r2SCAN+rVV10 run on (110)-oriented Mo surface carrying 50% of a monolayer of O in threefold hollows with 2×1 ordering, reaction H2O → OH* + H* (dissociative adsorption), 1.12 nm² cell finished: zero-point correction to Ea from the adsorbed state = -0.12 eV, ZPE correction to the transition state energy, referenced to the separated reactants = -0.03 eV, ZPE(adsorbed state before reaction) − ZPE(separated reactants) = 0.09 eV, ΔZPE of reaction (separated reactants → product) = 0.08 eV
HSE06 on r2SCAN geometries run on amorphous Ga-Zn-O with Ga:Zn = 1:1, O atom (bonded to 1 Ga and 2 Zn; 2.71 Å from the defect) at an O vacancy (charge +2; the missing O was bonded to 2 Ga and 1 Zn; nearest metals Ga at 1.9 Å, Ga at 2.0 Å, Zn at 2.2 Å, Zn at 3.1 Å and Ga at 3.2 Å) (remark: such values missed their lab check; a learned potential made the glass) finished: ¹⁷O C_Q = 4.98 MHz
PBEsol ΔSCF on r2SCAN+rVV10 geometries run on bare Si(100), with buckled dimers (p(2×2)), B atom (in BF2; bonded to 2 F, and to Si of the surface) of reacted BF3 (split into BF2 (on Si) and F (on Si)), coverage 0.85 per nm² (remark: its lab check passed, but had no case like this; other products may be lower; less sure, as electrons probably drifted into a level that the hole pulls down) finished: B 1s core-electron binding energy (CEBE) from the adsorbate-free substrate's vacuum level on a scale anchored to one measured line = 197.43 eV
HSE06 hybrid DFT run on substitutional N on the O site in amorphous Ga-Zn-O (Ga:Zn = 1:2), at an O site originally bonded to Ga at 1.83 Å, Ga at 1.85 Å, Zn at 1.99 Å (remark: a learned potential made the glass; not checked against measurements, and a related check on crystals missed; a single hole may be bound too weakly; one site in one model) finished: (+/0) donor level below the conduction band = 1.55 eV, (0/-) acceptor level below the conduction band = 1.52 eV, (+/0) donor level above the valence band = 1.20 eV, (0/-) acceptor level above the valence band = 1.24 eV
LAK on r2SCAN geometries run on amorphous indium gallium zinc oxide with an atomic ratio of In:Ga:Zn = 5:1:3, O atom (bonded to 3 In and 1 Zn; 2.75 Å from the defect) at an O vacancy holding one H (charge -1; as H on metal; the missing O was bonded to 3 In and 1 Zn; nearest metals In at 1.7 Å, Zn at 2.1 Å, In at 2.5 Å, In at 2.6 Å and In at 3.4 Å) (remark: such values missed their lab check; a learned potential made the glass; it may ionize in a larger cell; metals trap two of the electrons, and in HSE06 such forms are almost never as stable as charge +1; the sign means little, as η is near 1) finished: ¹⁷O C_Q = -2.43 MHz
r2SCAN+rVV10 run on Pca2_1 ZrO2 (101) slab in vacuum (8 cation layers), polar axis c, with 1 × (O replaced by N on the positive face and H⁺ added on the negative face) per 37 Å² cell (remark: not checked against measurements) finished: average Bader charge per cation in cation layer 7 from the P+ surface = 2.67 e, average Bader charge per cation in cation layer 8 from the P+ surface = 2.61 e
PBEsol on r2SCAN+rVV10 geometries run on Gd_Hf at the 180° domain wall on (100) in polar orthorhombic Hf0.5Zr0.5O2 (space group Pca2_1), with the tetragonal pattern kept and the polar layers in register, cations ordered in planes that alternate along c, charge -1, defect at (0, 0, 0) of the non-polar parent's cell, one defect per 51 Å² of wall (remark: not checked against measurements; the two domains differ here, though by symmetry they shouldn't; uncorrected for its images' field, which can attract the wall) finished: absolute energy difference between the two domains = 0.027 eV
r2SCAN meta-GGA run on the Σ9 (114)[1-10] symmetric tilt grain boundary in bcc Nb (remark: a lower structure may exist) finished: site-to-nucleus distance of the largest interstitial site = 2.00 Å
one-shot HSE06 on r2SCAN+rVV10 orbitals and geometries run on free-standing (111) slab of monoclinic (P21/c) HfO2 with 5 cation layers, with 2 H2O taken up on each face per 49 Å² cell (remark: not checked against measurements; sensitive to the arrangement of H) finished: ionization potential change ΔI compared with the bare slab (bulk valence band top to vacuum level, both faces averaged) = -0.50 eV
transition-state theory on rev-vdW-DF2//r2SCAN+rVV10 run on Cu2O(100) with 5.6 bridging OH per nm² (a model of copper's native oxide), carrying the product of O-H* + MoCl5 → O-MoCl4* + HCl, reaction MoCl4* + H2 → MoHCl3* + HCl, 1.43 nm² cell, gas at 10 Pa (remark: not checked against measurements; a lower path may exist) finished: Arrhenius activation energy of the reaction from the adsorbed state at 250 °C = 1.10 eV, log10 k_fwd (k_fwd in s⁻¹, adsorbed reactant) at 250 °C = 1.0, log10 of the reverse rate constant in s⁻¹ at 250 °C = 11.5, log10 of the reactive sticking probability at 250 °C = -13.9
PBEsol on r2SCAN+rVV10 geometries run on rutile-phase TiO2 with 1 substitutional Hf on the Ti sublattice per 8-formula-unit supercell, (101) film clamped to the lattice of IrO2, space group P-1, the ideal rutile cell's axes (remark: not checked against measurements; for one orientation of the dopants) finished: a-axis Born effective charge averaged over the Ti atoms = 6.36 e, mean Born charge of titanium in the b direction = 6.02 e, mean Z*cc(Ti) = 7.37 e, a-axis Born effective charge averaged over the Hf atoms = 6.13 e, mean Born charge of hafnium in the b direction = 5.77 e, mean Z*cc(Hf) = 7.03 e
r2SCAN+rVV10 run on I-adsorbed Al(111) (θ = 10.9 I/nm², initially adsorbate-free surface), removal of one surface atom as AlI3(g), 0.83 nm² cell (remark: not checked against measurements; a rebuilt layer, which a real surface needn't reach; an upper bound) finished: energy cost of removal at the easiest site found, with any ligands abstracted from the surface = 0.58 eV